First-principles data

A (110) slab of Y2RuCo (thickness ~7 Å, Pt replacing the outermost Co atoms) was studied in r²SCAN, where its N(E) within ~0.2 eV of E_F equals 0.592 states/eV per atom and its maximum local spin moment equals 1.579 Bohr magnetons. Zr2WGe2 in P4/mbm was studied in r2SCAN+SOC, where its N(E) within ~0.4 eV of E_F equals 0.307 states/eV per atom. Cs3Rb2AuBi2 in R-3m was studied in BEEF-vdW, where its theoretical VBM–CBM gap equals 0.32 eV. Within r²SCAN, Ta substituting for V in TiV2Pt9 in P4/mmm (1 in 8) is found to have a N(E) within ~0.4 eV of E_F of 0.651 states/eV per atom, a spin polarization near the Fermi level of 49.21 %, a cell spin magnetic moment of 11.37 Bohr magnetons and a maximum local spin moment of 1.891 Bohr magnetons. The (11-20) surface of InAl3N2P2 in P3m1 (5.3 Å film) was studied in r²SCAN, where its electron affinity equals 4.09 eV. Within BEEF-vdW, Si at the C position (site 2 of 3) in Ti4VAl2C3 in R3m (substituted fraction x = 1/12) is found to have a N(E) within ~0.4 eV of E_F of 0.452 states/eV per atom. Al7P3As4 in P1 was studied in r²SCAN, where its a-axis lattice constant equals 3.953 Å, its length of lattice vector b equals 6.844 Å and its lattice parameter c equals 11.85 Å. Within vdW-DF-C09, Ga4SiGeTe2 in I-4 is found to have a direction-averaged hole mass m_h (harmonic mean) of 0.077 m₀ and a mixing energy relative to Ga2GeTe and Ga2SiTe in the I-42d structure of 0.469 meV atom⁻¹. The (110) surface of YScIrZn in F-43m (7.1 Å film) was studied in HSE06 (remark: doubtful: it includes the strain energy of another functional's geometry), where its E_surf equals 1.26 J/m2. Within r2SCAN-L, Sr2FeRuO6 in Fm-3m is found to have a V/N of 12.1 Å3/atom. A (100) slab of CaRh2GeP in I4mm (10.1 Å thin film) was studied in r2SCAN+D3(BJ), where its E_vac − E_F equals 4.01 eV. InGa3Se4 in Cm was studied in r2SCAN+D3(BJ), where its V/N equals 25.8 Å3/atom.